Y4AsPSe2 (space group P2/m), neutral P vacancy, 32-atom cell, from the pure elements; r2SCAN+SOC (remark: doubtful: it includes the strain energy of another functional's geometry); formation enthalpy: 4.61 eV
Al5 As2 Ga1 P4 (space group P3m1, trigonal), neutral vacant phosphorus site (site 4 of 4), 36-atom supercell, elemental reference states; MACE-MPA-0+D3(BJ) (machine-learned potential); formation enthalpy: 3.65 eV
Cl6 Cs1 Sb1 (space group R-3, rhombohedral), neutral vacant chlorine site, 32-atom supercell, elemental reference states; DFT-r2SCAN; formation enthalpy: 1.48 eV
Pd1 Te4 (space group P-1, triclinic), neutral hydrogen interstitial, 30-atom simulation cell, Pd-rich chemical potentials; HSE06+D3(BJ) (remark: doubtful: it includes the strain energy of another functional's geometry); formation enthalpy: 0.10 eV